According to LAK ΔSCF on r2SCAN geometries, an O atom (neighbours Ga at 1.87 Å (which has 4 O), Ga at 1.88 Å (4 O), In at 2.20 Å (5 O)) in amorphous InGaZnO4 of low density (5.24 g/cm³) (defect-free, quenched sample 8) (remark: not checked against measurements; a learned potential made the glass) has an O 1s core-level binding energy shift relative to the O average in the defect-free film of 0.65 eV.